{"formula": "bare W(110) surface", "case": "bis(cyclopentadienyl)dimethylhafnium adsorbed on a full inhibitor layer of bis(dimethylamino)dimethylsilane (bound by SiMe2(NMe2)2 → SiC4H12N* + C2H6N*; 1.3 per nm²), less one molecule per cell,, 1.48 nm² supercell", "xc": "transition-state theory on rev-vdW-DF2//r²SCAN+rVV10", "remark": "not checked against measurements; with estimated vibrations", "Arrhenius desorption activation energy of the intact molecule at 250 °C [eV]": 1.73, "decadic logarithm of the molecular desorption rate constant in s⁻¹ at 150 °C": -0.4, "decadic logarithm of the molecular desorption rate constant in s⁻¹ at 250 °C": 3.6, "decadic logarithm of the molecular desorption rate constant in s⁻¹ at 350 °C": 6.3}
{"formula": "Si2N2O glass", "case": "reaction Si-N + H2 → Si-H + H-N of one molecule with one Si-N bond, at one 1.69 Å bond picked as typical, with the attacked Si bonded to 1 O and 3 N, and the leaving N to 3 Si at angles of 90° and 156° to the bond, at the transition state", "xc": "r²SCAN+rVV10", "remark": "a learned potential made the glass; the attacked bond doesn't fully break", "Bader effective charge of the Si being attacked [e]": 3.10, "partial charge (Bader) on the leaving N [e]": -2.14, "q_Bader(attacking H of the molecule) [e]": -0.57, "AIM charge on the hydrogen atom being transferred [e]": 0.39}
{"formula": "amorphous Si3N4 with 4.3 NH2 and 4.3 NH per nm²", "case": "WOCl4 adsorbed, 1.16 nm² cell", "xc": "rev-vdW-DF2//r²SCAN+rVV10", "remark": "not checked against measurements; includes a surface proton's move; one patch of a glass that a learned potential made; the slab has a lower form", "energy of molecular adsorption, with negative values meaning bound [eV]": -1.79}
{"formula": "wurtzite AlN", "sg": "P63mc", "case": "C on N's site next to O on N's site, in its lowest form at each charge", "xc": "HSE06 hybrid DFT", "remark": "not checked against measurements", "relaxation volume for q = +1, E_F at the VBM [Å3]": 3.0, "relaxation volume of the defect with charge +1, electron chemical potential at the CBM [Å3]": 10.0, "∂E^f/∂ε_biax, (001) plane, tensile ε > 0, q = +1, E_F = VBM [meV/%]": -20, "strain derivative of the defect formation energy for uniaxial stress along [100] (tensile strain positive), charge state +1, E_F at the VBM, minimum over defect orientations [meV/%]": -13, "formation energy change per unit tensile strain under [100] uniaxial stress, highest value over orientations, q = +1, E_F at the valence band maximum [meV/%]": 0}
{"formula": "OH-terminated amorphous Al2O3 (7.2 OH nm⁻²)", "case": "reaction C2H5O* + H2 → C2H6O + H* at a full inhibitor layer of iodoethane (bound by EtI + H* → C2H5* + HI; 4.5 per nm²), lateral cell area 1.11 nm², under 10 Pa of gas", "xc": "transition-state theory on r²SCAN+rVV10", "remark": "this method missed its lab check on layers' densities and losses; a lower path may exist; one patch of a glass that a learned potential made; the slab has a lower form", "log10 of the net rate per site in s⁻¹ at 150 °C, ignoring competing reactions": -18.9, "log10 of the net rate per site in s⁻¹ at 250 °C, ignoring competing reactions": -14.1, "log10 of the net rate per site in s⁻¹ at 350 °C, ignoring competing reactions": -11.3, "log10 of the net rate per site in s⁻¹ at 450 °C, ignoring competing reactions": -9.4}
{"formula": "Ti-site-substituted CaTiO3 in the perovskite structure (6 Hf per 8 f.u.)", "case": "single stress-free SQS cell, P1", "xc": "DD-PBE0 on r²SCAN+rVV10 geometries", "remark": "not checked against measurements", "computed energy gap [eV]": 5.23}
{"formula": "LiLaSn2", "sg": "Cmcm", "case": "geometry optimized at the r²SCAN level, axis convention c < a < b", "xc": "r²SCAN + SOC", "Sharvin conductance per unit area through the (111) plane [×10¹⁵ S/m²]": 0.249}
{"formula": "layer of adsorbed CN on Si-terminated HfSi(210) (lattice parameters b < c < a)", "case": "surface cell area 1.07 nm²", "xc": "RPBE//rev-vdW-DF2", "remark": "not checked against measurements", "integral formation energy per adsorbate at 0.9 nm⁻² coverage, vs. CH4(g), NH3(g) and H2(g) [eV]": 2.55, "integral formation energy per adsorbate at 1.9 nm⁻² coverage, vs. CH4(g), NH3(g) and H2(g) [eV]": 2.52, "integral formation energy per adsorbate at 3.7 nm⁻² coverage, vs. CH4(g), NH3(g) and H2(g) [eV]": 2.57, "integral formation energy per adsorbate at 5.6 nm⁻² coverage, vs. CH4(g), NH3(g) and H2(g) [eV]": 2.76, "integral formation energy per adsorbate at 13.1 nm⁻² coverage, vs. CH4(g), NH3(g) and H2(g) [eV]": 3.94}
{"formula": "amorphous InGaZnO4 of low density (5.53 g/cm³)", "case": "O atom (bonded to 1 In, 2 Ga and 1 Zn; 3.71 Å from the defect) at interstitial H (charge -1; as a hydroxyl; nearest metals In at 2.6 Å, In at 2.7 Å, In at 2.9 Å, Ga at 3.1 Å and In at 3.3 Å)", "xc": "LAK on r²SCAN geometries", "remark": "such values missed their lab check; a learned potential made the glass; metals trap two of the electrons, and in HSE06 such forms are almost never as stable as charge +1", "¹⁷O quadrupolar coupling constant C_Q [MHz]": -2.87}
{"formula": "MoNi3", "sg": "Pmmn", "case": "(110) top surface, current along [001], single crystal with fully diffuse surfaces, with the a axis shorter than b", "xc": "r²SCAN + a Boltzmann size-effect model", "remark": "not checked against measurements; its bulk resistivity comes from a calculation that missed its lab check", "film resistivity ρ at t = 5 nm, T = 295 K [μΩ cm]": 100, "film resistivity ρ at t = 10 nm, T = 295 K [μΩ cm]": 77.7, "film resistivity ρ at t = 20 nm, T = 295 K [μΩ cm]": 66.9}
{"formula": "InP (F-43m) with S on 3.7% of the P sites (7.3×10²⁰ cm⁻³)", "case": "periodic array of neutral dopants, at the undoped r2SCAN+rVV10 lattice, no spin-orbit coupling", "xc": "TASK on r²SCAN geometries", "remark": "not checked against measurements; the band is ill-defined at some k-points; the Fermi level is uncertain; the sampled k-points may miss some valleys", "Fermi level relative to the conduction band minimum [eV]": 0.843}
{"formula": "zinc-blende SiC", "case": "Sb_C defect, defect charge +1, concentration 1e20 cm⁻³, carrier-phonon scattering not included", "xc": "PBEsol (partly with r²SCAN force constants) + T-matrix and Boltzmann transport", "remark": "the same calculation in r2SCAN missed its lab check on dopants that give free carriers; the defect's scattering is probably a little low", "mean phonon-defect scattering rate τ⁻¹ at 2 THz from the force-constant perturbation V_K alone [ns⁻¹]": 0.097, "mean phonon-defect scattering rate τ⁻¹ at 3 THz from the force-constant perturbation V_K alone [ns⁻¹]": 0.58, "mean phonon-defect scattering rate τ⁻¹ at 4 THz from the force-constant perturbation V_K alone [ns⁻¹]": 2.5, "mean phonon-defect scattering rate τ⁻¹ at 6 THz from the force-constant perturbation V_K alone [ns⁻¹]": 33, "mean phonon-defect scattering rate τ⁻¹ at 8 THz from the force-constant perturbation V_K alone [ns⁻¹]": 180, "mean phonon-defect scattering rate τ⁻¹ at 12 THz from the force-constant perturbation V_K alone [ns⁻¹]": 80}
{"formula": "single gas-phase pair of neutral Al and Sr atoms", "case": "pair energy minus the sum of the isolated-atom energies, lowest state found", "xc": "scalar-relativistic PBE0", "remark": "not checked against measurements", "pair interaction energy at an interatomic distance of 0.5 Å [eV]": 1027.7, "pair interaction energy at an interatomic distance of 0.6 Å [eV]": 582.1, "pair interaction energy at an interatomic distance of 0.7 Å [eV]": 349.1, "pair interaction energy at an interatomic distance of 0.8 Å [eV]": 225.7, "pair interaction energy at an interatomic distance of 0.9 Å [eV]": 154.1, "pair interaction energy at an interatomic distance of 1 Å [eV]": 108.0}
{"formula": "Si0.5Ge0.5(100)-(2×1), with one Cl on each dimer atom", "case": "etch step (*Ge)(*Si)(*SiCl)GeCl + HCl(g) → (*Si)(*SiCl)GeCl2 + *GeH (HCl breaking the Ge-Ge back bond), at the Ge that starts bonded to Cl at 2.16, Si at 2.40, Si at 2.47 and Ge at 2.44 Å, whose 2.44 Å bond breaks, 1.22 nm² cell", "xc": "RPBE//r²SCAN+rVV10", "remark": "r2SCAN+rVV10 missed its lab check on barriers; a lower path may exist; one random arrangement of the alloy", "reaction barrier measured from the adsorbed initial state [eV]": 2.34, "ΔE_TS vs. isolated reactants [eV]": 2.41, "reverse activation barrier [eV]": 1.07, "overall barrier height (largest energy of any state relative to any preceding state) [eV]": 2.41}
{"formula": "P63mc 4H-SiC with 2.08% B occupancy of the C sublattice (1.0×10²¹ cm⁻³)", "case": "uncharged dopants in a regular array, each on a quasi-cubic site next to 4 silicon atoms, r2SCAN lattice as before doping, 3m symmetry at the dopant, SOC ignored", "xc": "r2SCAN meta-GGA", "remark": "not checked against measurements; another form is close in energy, and other methods may prefer it; the mass is rough, as the band is strongly mixed", "relative band velocity at E_F (doped/undoped, with the dopant-array band-folding correction)": 0.76}
{"formula": "bare Cu2O(111)", "case": "ordered monolayer of the sulfonic acid C12H26O3S (R-SO3H → RSO3* + H*, R = dodecyl, H* on a surface anion), 4.84 molecules per nm², 3 per cell", "xc": "optB88-vdW on rev-vdW-DF2 geometries", "remark": "this kind of calculation missed its lab check; such changes were mostly too negative; a non-stoichiometric surface may be more stable; not every molecule is bonded to the surface; protons moved, so the layer isn't quite the equation's product; includes a rearrangement of the surface", "coating-induced work function change Δφ from the vacuum level shift under flat-band conditions [eV]": -0.41}
{"formula": "AlSb", "sg": "F-43m", "case": "Sn on Sb's site", "xc": "r²SCAN+rVV10 with HSE06 band edges + a polaron self-interaction correction", "remark": "spin-orbit coupling matters here, and is left out; may be too deep; this method missed its lab check", "E(0/-) - E_VBM [eV]": 0.28, "E_CBM - E(0/-) [eV]": 1.48}
{"formula": "atomic Co adsorbed on Co(0001)", "xc": "RPBE//rev-vdW-DF2", "remark": "the same calculation in rev-vdW-DF2 missed its lab check", "formation energy relative to the Co bulk phase [eV]": 0.94}
{"formula": "antipolar orthorhombic (Pbca) ZrO2 where Sn occupies 3.12% of the cation sites and uncompensated vacancies occupy 3.12% of the O sites", "case": "fully relaxed, single Zr31SnO62 SQS", "xc": "DFT (PBEsol)", "remark": "not checked against measurements", "shortest cell edge in the pseudocubic setting [angstrom]": 5.003, "intermediate pseudocubic lattice constant [angstrom]": 5.089, "longest pseudocubic lattice parameter [angstrom]": 5.253}
{"formula": "the gas-phase ion-pair formation e⁻ + TaCl5(NCMe) → TaCl4(NCMe)⁺ + Cl⁻ + e⁻", "case": "NCMe: acetonitrile", "xc": "PBE0-D3(BJ)//ωB97X-D3(BJ)", "remark": "not checked against measurements", "0 K thermochemical threshold energy [eV]": 6.47}
{"formula": "Ge(111), with one H on each top Ge atom", "case": "etch step (*Ge)3GeH + HF(g) + H2O(g) → (*Ge)3GeF + H2(g) + H2O(g) (HF replacing H, with H2O as the proton's relay), 1.25 nm² cell", "xc": "HSE06-D3(BJ)//r²SCAN+rVV10", "remark": "its k-points omit Γ, so the gap may be too wide", "bottom of the slab's unoccupied states relative to vacuum at the end of the step, with any evolved gas removed [eV]": -3.36}
{"formula": "•N≡Ga2Al center near the Si3N4 interface with polar Al0.25Ga0.75N surfaces", "case": "0.8 Å into the Al0.25Ga0.75N from interface 2, the N face, (000-1), of Al0.25Ga0.75N against Si3N4, total charge 0, reaction: N• + H2 → N-H + H", "xc": "HSE06 hybrid DFT", "remark": "one path at one site in one model; the released atom ends up bonded, not free; not checked against measurements", "formation energy of the initial state from the neutral dangling bond and gas-phase H2 [eV]": 0.19, "energy of the reaction-path end point relative to the neutral dangling bond and H2 at infinite separation [eV]": -0.36, "reaction energy ΔE_r with non-interacting reactants and non-interacting products [eV]": -0.34}
{"formula": "I adsorbed on clean Ag(111), coverage 10.4 nm⁻²", "case": "reaction HI(g) → I(surface) + 1/2 H2(g), 0.86 nm² surface cell", "xc": "RPBE//r²SCAN+rVV10", "remark": "r2SCAN+rVV10 missed its lab check; a rebuilt layer, which a real surface needn't reach", "integral reaction energy at this coverage, averaged from zero coverage [eV]": -0.56}
{"formula": "NiAl", "sg": "Pm-3m", "case": "free-standing (110) slab, 1.21 nm thick,, slab of 6 atomic layers, ordered H adlayer (8.6 atoms/nm²) on the top surface, 300 K, transport along [001]", "xc": "RPBE on rescaled r²SCAN geometries", "remark": "not checked against measurements", "conductance per unit width in the ballistic limit [G₀/nm]": 12.4, "conductance per unit cross-section in the ballistic limit [×10¹⁵ S/m²]": 0.776, "ballistic conductance per unit area relative to bulk": 0.804, "σ/σ_bulk in the constant relaxation time approximation with τ = τ_bulk": 0.610, "fraction of the adsorbate-free film's ballistic conductance along the same lattice direction": 0.797}